decomposition of SiCl4* into SiCl3* and Cl* over Si-terminated C54 TiSi2(111) with CH3CH(CH3)O preadsorbed at 3.7 × 10¹⁴ cm⁻², 1.36 nm² surface supercell / harmonic transition-state theory on r2SCAN+rVV10//rev-vdW-DF2 (remark: the same calculation in rev-vdW-DF2 missed its lab check on clean surfaces' barriers; the surface itself rearranges; the barrier may be too low, as DFT didn't follow the whole path; may be too fast, as any rise to the separated fragments isn't counted) / log10 of the forward rate coefficient in s⁻¹ at 200 °C: 1.1 / log10 of the forward rate coefficient in s⁻¹ at 300 °C: 3.2 / log10 of the forward rate coefficient in s⁻¹ at 400 °C: 4.8 / decadic logarithm of the reactive sticking coefficient at 300 °C in the absence of blocking by the layer: -8.6
AlH2(CH3)(ads) → AlH2(ads) + CH3(ads) on Al-terminated ZrAl3-type ZrAl3(110) / harmonic transition-state theory on RPBE//rev-vdW-DF2 / log10 of the forward rate coefficient in s⁻¹ at 200 °C: 6.4 / log10 of the forward rate coefficient in s⁻¹ at 300 °C: 7.5 / log10 of the forward rate coefficient in s⁻¹ at 400 °C: 8.3 / log10 of the reverse rate constant in s⁻¹ at 300 °C, per site at unit coverages: 11.4 / log10 of the reaction probability per gas-surface collision at 300 °C: 0.0
reaction Al(N(CH3)2)3* → Al(N(CH3)2)2* + N(CH3)2* on Al/Ni-terminated NiAl(110) precovered with 1.2 iPr-dad per nm², 1.64 nm² cell, iPr-dad: 1,4-diisopropyl-1,4-diazabutadiene / harmonic transition-state theory on r2SCAN+rVV10//rev-vdW-DF2 (remark: the same calculation in rev-vdW-DF2 missed its lab check on clean surfaces' barriers; may be too fast, as any rise to the separated fragments isn't counted) / log10 of the forward rate coefficient in s⁻¹ at 200 °C: 3.1 / log10 of the forward rate coefficient in s⁻¹ at 300 °C: 4.8 / log10 of the forward rate coefficient in s⁻¹ at 400 °C: 6.1
Rh(hfac)(CO)2* → Rh(hfac)(CO)* + CO* on Rh(211) at 10.1 H per nm² precoverage, 1.78 nm² cell, hfac: hexafluoroacetylacetonate / harmonic transition-state theory on rev-vdW-DF2 (remark: this method missed its lab check on clean surfaces' barriers; may be too fast, as any rise to the separated fragments isn't counted) / log10 of the forward rate coefficient in s⁻¹ at 200 °C: 12.3 / log10 of the forward rate coefficient in s⁻¹ at 300 °C: 12.4 / log10 of the forward rate coefficient in s⁻¹ at 400 °C: 12.5 / decadic logarithm of the reactive sticking coefficient at 300 °C in the absence of blocking by the layer: 0.0